Calculations on the etch step (*Si)2(*SiH)Si(NH2) + HF(g) + H2O(g) → (*Si)(*SiH)SiF(NH2) + *SiH + H2O(g) (HF breaking the Si-Si back bond, with H2O as the proton's relay) on Si(100)-(2×1), with one NH2 and one H on each dimer, and every NH2 on the same side of the row (1.18 nm² cell) with transition-state theory on RPBE//r2SCAN+rVV10 (remark: r2SCAN+rVV10 missed its lab check on barriers) yield a log₁₀[k(25 °C)/s⁻¹] for reaction from the adsorbed complex of -22.9, a log₁₀[k(250 °C)/s⁻¹] for reaction from the adsorbed complex of -7.9 and a log₁₀[k(600 °C)/s⁻¹] for reaction from the adsorbed complex of 0.1.